Task: estimate the DFT-r2SCAN result for orthorhombic Ir$_2$In$_2$Ga in Ibam, orthorhombic.
Answer: states at Fermi level with spin-orbit coupling 0.36 per eV per atom

Q: What does r2SCAN+rVV10 give for orthorhombic Rb$_2$PtI$_5$ in Cmmm, orthorhombic?
A: The interband ε2 (0.5 eV) is 0.21, the interband ε2 (0.75 eV) is 0.09, the interband ε2 (1 eV) is 0.07, the interband ε2 (1.25 eV) is 0.13, the interband ε2 (1.5 eV) is 0.35 and the interband ε2 (2 eV) is 2.8.

Q: What does r2SCAN+SOC give for orthorhombic PbYCuO$_3$ in Cmcm, orthorhombic?
A: The valence spin splitting is 0.00 meV, the valence spin splitting coefficient α is 0.00 eV Å, the conduction spin splitting is 0.00 meV and the conduction spin splitting coefficient α is 0.00 eV Å.

Q: What does DFT-r2SCAN give for orthorhombic Rh$_2$CrSi in Cmcm, orthorhombic?
A: The electrons per atom (filled shells, Rh 4d) is 8.4, the band centre from the Fermi level (filled shells, Rh 4d) is -3.19 eV, the electrons per atom (filled shells, Cr 3d) is 4.9, the band centre from the Fermi level (filled shells, Cr 3d) is -2.20 eV, the electrons per atom (filled shells, Si 3p) is 2.7 and the band centre from the Fermi level (filled shells, Si 3p) is -4.76 eV.

Q: What does DFT-r2SCAN give for CaCo3P2 in C2/m?
A: The volume is 13.6 Å³ per atom.

Task: estimate the DFT-r2SCAN result for tetragonal MoFe$_3$Ir$_{12}$ in P4/mmm, tetragonal.
Answer: nearest neighbours (Fe–Ir) 2.66 Å, nearest neighbours (Ir–Ir) 2.69 Å and nearest neighbours (Mo–Ir) 2.70 Å

Task: estimate the DFT-r2SCAN result for tetragonal Sr$_2$CaPd$_4$Sb$_3$ in P$\bar{4}$m2, tetragonal.
Answer: absorption of a small sphere in water (400 to 700 nm) 20 μm²/μm³ and absorption of a small sphere in water (700 to 1350 nm) 8.5 μm²/μm³

Q: What does DFT-r2SCAN give for monoclinic CaZn$_2$IrO$_6$ in C2/c, monoclinic?
A: The calculated least direct gap is 0.68 eV and the calculated band gap with spin-orbit coupling is 0.42 eV.

Q: What does DFT-r2SCAN give for Fe2Ir3Zn in P4/mmm?
A: The bulk modulus is 244 GPa.

Q: What does r2SCAN+rVV10 give for C16H11BrO2 in P-1?
A: The mean Bader basin volume (C) is 10.2 Å³, the mean Bader basin volume (H) is 6.4 Å³, the mean Bader basin volume (O) is 16.6 Å³ and the mean Bader basin volume (Br) is 35.5 Å³.

Q: What does DFT-r2SCAN give for cubic LaScAgZn in F$\bar{4}$3m, cubic?
A: The colour CIELAB (L*) is 69, the colour CIELAB (a*) is 13, the colour CIELAB (b*) is -4 and the colour CIELAB (C*) is 13.

Q: What does DFT-r2SCAN give for monoclinic LiErP$_4$O$_{12}$ in C2/c, monoclinic?
A: The elastic constant (C11) is 133 GPa, the elastic constant (C12) is 37.1 GPa, the elastic constant (C13) is 38.4 GPa, the elastic constant (C22) is 144 GPa, the elastic constant (C23) is 9.7 GPa and the elastic constant (C33) is 120 GPa.

Q: What does DFT-r2SCAN give for tetragonal Fe$_5$Pt$_4$ in I4/mmm, tetragonal?
A: The states at the Fermi level per eV per atom of its element (Fe 3d) is 0.66 and the states at the Fermi level per eV per atom of its element (Pt 5d) is 0.25.

Q: What does r2SCAN shifted to the HSE06 gap give for PrPO4 in P21/c?
A: The refractive index at long wavelengths is 1.78, the electronic permittivity is 3.17, the refractive index at 589 nm is 1.80, the birefringence at long wavelengths is 0.051, the birefringence at 589 nm is 0.054 and the Abbe number is 65.

Q: What does DFT-r2SCAN give for monoclinic Ca$_2$OClF in C2/m, monoclinic?
A: The volume is 18.6 Å³ per atom.

Q: What does DFT-r2SCAN give for SrAu2In4 in Cmmm?
A: The width of hyperbolic range is 0.00 eV and the mean interband ε2 from 800 to 2500 nm is 52.